Simulation summary

MoO2(NH2)Br(ad) → MoO2(NH)Br(ad) + H(ad) on β-Mo2N(001) (Mo/N-terminated)
functional: harmonic transition-state theory on optB88-vdW//rev-vdW-DF2
remark: the same calculation in rev-vdW-DF2 missed its lab check on barriers; the program warned about an electronic state
common logarithm of the rate constant of the back reaction in s⁻¹ per site, at 300 °C and unit coverages: 3.2

the reaction BH* → B* + H* on Mo(110) precovered with 10.7 F per nm², 1.12 nm² cell
functional: harmonic transition-state theory on RPBE//rev-vdW-DF2
remark: the layer has a lower arrangement that the search missed; the barrier may be too high, as the path starts above the reactants' lowest state
common logarithm of the rate constant of the back reaction in s⁻¹ per site, at 300 °C and unit coverages: 8.6

reaction Cu(CH3N(CH3)CH2C(CH3)O)(dmap)* → Cu(dmap)* + CH3N(CH3)CH2C(CH3)O* on Al-terminated θ-CuAl2(001), dmap: 1-dimethylamino-2-propoxide
functional: harmonic transition-state theory on optB88-vdW//rev-vdW-DF2
remark: the same calculation in rev-vdW-DF2 missed its lab check on barriers; an earlier saddle may be higher
common logarithm of the rate constant of the back reaction in s⁻¹ per site, at 300 °C and unit coverages: 0.7

*RuO3 → *RuO2 + *O on Ru(0001) predosed with silicon to 15.7 atoms nm⁻², slab cell with a surface area of 1.02 nm²
functional: harmonic transition-state theory on rev-vdW-DF2
remark: this method missed its lab check on clean surfaces' barriers; the barrier may be far too high, as the path may not begin at the reactant's lowest pose; the layer is metastable; only an estimate, as no saddle converged
common logarithm of the rate constant of the back reaction in s⁻¹ per site, at 300 °C and unit coverages: 0.3
log10 of the reactive uptake coefficient per gas-surface collision at T = 300 °C: 0.0

the reaction Rh(C2H4)2(Cp)* → Rh(C2H4)2* + (Cp)* on Rh(111)
functional: harmonic transition-state theory on RPBE//rev-vdW-DF2
remark: the path may rise further; only an estimate, as no saddle converged
common logarithm of the rate constant of the back reaction in s⁻¹ per site, at 300 °C and unit coverages: -1.7
log10 of the reactive uptake coefficient per gas-surface collision at T = 300 °C: -10.3

elementary step MoOI* → MoO* + I* on Si-terminated MoSi2(10-11) (hexagonal phase)
functional: harmonic transition-state theory on RPBE//rev-vdW-DF2
remark: the surface itself rearranges
common logarithm of the rate constant of the back reaction in s⁻¹ per site, at 300 °C and unit coverages: 8.8

the reaction Ti(CH3NCH2)(N(CH3)2)* → Ti(N(CH3)2)* + CH3NCH2* on Al-terminated Al3Ti(110)
functional: harmonic transition-state theory on r2SCAN+rVV10//rev-vdW-DF2
remark: the same calculation in rev-vdW-DF2 missed its lab check on barriers; the program warned about an electronic state
common logarithm of the rate constant of the back reaction in s⁻¹ per site, at 300 °C and unit coverages: 9.2

reaction Ti(N(CH3)2)3(Cp)* → Ti(cyclo[CCHCHCHCH])(N(CH3)2)3* + H* on N/Ti-terminated TiN(100)
functional: harmonic transition-state theory on RPBE//rev-vdW-DF2
common logarithm of the rate constant of the back reaction in s⁻¹ per site, at 300 °C and unit coverages: 0.0
log10 of the reactive uptake coefficient per gas-surface collision at T = 300 °C: -31.5

I2(ads) → 2 I(ads) on W(110)
functional: harmonic transition-state theory on RPBE//rev-vdW-DF2
remark: no saddle, as the path falls straight to the products; a reactant or product has no intact minimum
common logarithm of the rate constant of the back reaction in s⁻¹ per site, at 300 °C and unit coverages: 6.7

the reaction SiCl3OC(CH3)(CHC(CH3)(O))* → SiCl2OC(CH3)(CHC(CH3)(O))* + Cl* on Ru/Si-terminated CsCl-type RuSi(110)
functional: harmonic transition-state theory on RPBE//rev-vdW-DF2
common logarithm of the rate constant of the back reaction in s⁻¹ per site, at 300 °C and unit coverages: -5.2
log10 of the reactive uptake coefficient per gas-surface collision at T = 300 °C: -24.8

reaction TaH3Cp2* + H* → TaH3(Cp)* + CpH* on Si-terminated TaSi2(10-12)
functional: harmonic transition-state theory on rev-vdW-DF2
remark: this method missed its lab check on barriers; the surface itself rearranges; a lower path, on which other bonds change too, may exist; only an estimate, as no saddle converged; further bonds break past the saddle
common logarithm of the rate constant of the back reaction in s⁻¹ per site, at 300 °C and unit coverages: -10.6

reaction TiI4* + SiI3* → TiI3* + SiI4* on Si-terminated C49-TiSi2(021) (axes a < c < b)
functional: harmonic transition-state theory on rev-vdW-DF2
remark: this method missed its lab check on barriers; close to its periodic image, so may depend on the cell's size; further bonds break past the saddle
common logarithm of the rate constant of the back reaction in s⁻¹ per site, at 300 °C and unit coverages: 13.1

reaction Ru(tmm)(CO)2* → Ru(tmm)(CO)* + CO* on Al-terminated RuAl(100), tmm: trimethylenemethane
functional: harmonic transition-state theory on RPBE//rev-vdW-DF2
remark: the barrier may be far too high, as the path may not begin at the reactant's lowest pose
common logarithm of the rate constant of the back reaction in s⁻¹ per site, at 300 °C and unit coverages: 6.4

N(CH3)2* → CH3NCH2* + H* on the Si-terminated tetragonal WSi2(112) surface
functional: harmonic transition-state theory on optB88-vdW//rev-vdW-DF2
remark: the same calculation in rev-vdW-DF2 missed its lab check on barriers; the surface itself rearranges
common logarithm of the rate constant of the back reaction in s⁻¹ per site, at 300 °C and unit coverages: 5.1

the reaction AlH2(N(CH3)3)* → AlH(N(CH3)3)* + H* on Al/Co-terminated CoAl(110)
functional: harmonic transition-state theory on RPBE//rev-vdW-DF2
common logarithm of the rate constant of the back reaction in s⁻¹ per site, at 300 °C and unit coverages: 9.6

cyclo[CH2CH2CH2CH2CH2CH2]* → cyclo[CH2CH2CH2CH2CH2CH]* + H* on Cu(111)
functional: harmonic transition-state theory on RPBE//rev-vdW-DF2
common logarithm of the rate constant of the back reaction in s⁻¹ per site, at 300 °C and unit coverages: 9.5
log10 of the reactive uptake coefficient per gas-surface collision at T = 300 °C: -20.4

reaction HCHO(a) → CH2(a) + O(a) on PtSi(011), Si termination, b < a < c axis convention
functional: harmonic transition-state theory on optB88-vdW//rev-vdW-DF2
remark: the same calculation in rev-vdW-DF2 missed its lab check on barriers; the surface itself rearranges
common logarithm of the rate constant of the back reaction in s⁻¹ per site, at 300 °C and unit coverages: 5.8

the reaction AlClI3* → AlI3* + Cl* on Al/Ir-terminated IrAl(110)
functional: harmonic transition-state theory on rev-vdW-DF2
remark: this method missed its lab check on barriers; the path may rise further; the barrier may be far too high, as the path may not begin at the reactant's lowest pose; only an estimate, as no saddle converged
common logarithm of the rate constant of the back reaction in s⁻¹ per site, at 300 °C and unit coverages: 1.8

Ta(NH)I5* + H* → Ta(NH)I4* + HI* on the N-terminated ε-TaN(10-11) surface
functional: harmonic transition-state theory on r2SCAN+rVV10//rev-vdW-DF2
remark: the same calculation in rev-vdW-DF2 missed its lab check on barriers; the barrier may be far too high, as the path may not begin at the reactant's lowest pose; probably too high; only an estimate, as no saddle converged
common logarithm of the rate constant of the back reaction in s⁻¹ per site, at 300 °C and unit coverages: -18.5

elementary step NbBr* + H* → Nb* + HBr* on NbSi2(10-12) with Si termination
functional: harmonic transition-state theory on RPBE//rev-vdW-DF2
remark: the surface itself rearranges; only an estimate, as no saddle converged
common logarithm of the rate constant of the back reaction in s⁻¹ per site, at 300 °C and unit coverages: 13.1

splitting of Al(CH3)2I* into Al(CH3)I* and CH3* on Al-terminated γ-TiAl(110)
functional: harmonic transition-state theory on optB88-vdW//rev-vdW-DF2
remark: the same calculation in rev-vdW-DF2 missed its lab check on barriers; a reactant or product has no intact minimum
common logarithm of the rate constant of the back reaction in s⁻¹ per site, at 300 °C and unit coverages: 11.3

splitting of surface-bound SiH3N(C(CH3)(NCH3))(CH3) into surface-bound SiH2N(C(CH3)(NCH3))(CH3) and one hydrogen adatom on the (0001) face of cobalt
functional: harmonic transition-state theory on rev-vdW-DF2
remark: this method missed its lab check on barriers; it probably has a faster way to split; only an estimate, as no saddle converged; a reactant or product has no intact minimum
common logarithm of the rate constant of the back reaction in s⁻¹ per site, at 300 °C and unit coverages: -8.2

the reaction Ni(iPr-dad)2* → Ni(iPr-dad)* + iPr-dad* on Ni/Si-terminated NiSi(111), iPr-dad: 1,4-diisopropyl-1,4-diazabutadiene
functional: harmonic transition-state theory on rev-vdW-DF2
remark: this method missed its lab check on barriers; the surface itself rearranges; the path may rise further; only an estimate, as no saddle converged
common logarithm of the rate constant of the back reaction in s⁻¹ per site, at 300 °C and unit coverages: -28.1

reaction Al(iPr-amd)I* → AlI* + iPr-amd* on Al/Ni-terminated NiAl(110), iPr-amd: N,N'-diisopropylacetamidinate
functional: harmonic transition-state theory on optB88-vdW//rev-vdW-DF2
remark: the same calculation in rev-vdW-DF2 missed its lab check on barriers; the saddle has no imaginary mode on a rigid slab; the barrier may be far too high, as the path may not begin at the reactant's lowest pose; DFT didn't follow the whole path
common logarithm of the rate constant of the back reaction in s⁻¹ per site, at 300 °C and unit coverages: 9.6

reaction SiH2SiH2* → 2 SiH2* on Co/Si-terminated CoSi(100) precovered with 12.8 Si per nm², slab cell with a surface area of 1.17 nm²
functional: harmonic transition-state theory on optB88-vdW//rev-vdW-DF2
remark: the same calculation in rev-vdW-DF2 missed its lab check on clean surfaces' barriers
common logarithm of the rate constant of the back reaction in s⁻¹ per site, at 300 °C and unit coverages: 4.2

reaction RhF6* + AlCl2* → RhF5* + AlCl2F* on the Al/Rh-terminated RhAl(110) surface
functional: harmonic transition-state theory on optB88-vdW//rev-vdW-DF2
remark: the same calculation in rev-vdW-DF2 missed its lab check on barriers; only an estimate, as no saddle converged
common logarithm of the rate constant of the back reaction in s⁻¹ per site, at 300 °C and unit coverages: -23.1

SiH3SiH2SiH2* dissociation into SiH3SiH2* + SiH2* on the silicon-terminated (210) surface of TiSi (b < c < a setting)
functional: harmonic transition-state theory on r2SCAN+rVV10//rev-vdW-DF2
remark: the same calculation in rev-vdW-DF2 missed its lab check on barriers
common logarithm of the rate constant of the back reaction in s⁻¹ per site, at 300 °C and unit coverages: 4.2